Simulation summary

Calculations on an In atom (bonded to 5 O; 2.67 Å from the defect) at interstitial H (charge +1; as a hydroxyl; nearest metals Ga at 2.4 Å, Ga at 2.5 Å, In at 2.7 Å, Ga at 2.8 Å and In at 3.5 Å) in low-density a-InGaZnO4 model with ρ = 5.53 g·cm⁻³ with r²SCAN (remark: not checked against measurements; a learned potential made the glass; without the cell's charged background, about 0.2 eV higher per unit of positive charge; with the core hole its sign may differ) yield an initial-state In 1s core-level binding energy shift relative to the In average in the defect-free film of 0.26 eV and a defect-induced initial-state shift in the In 1s binding energy of the same atom of 0.39 eV.